DFT results

When CsK3I4 in Pm-3m is calculated with PBEsol+D3 (remark: doubtful: it includes the strain energy of another functional's geometry), the enthalpy of mixing ΔH_mix from the Fm-3m end members KI and CsI is 28.26 meV/atom.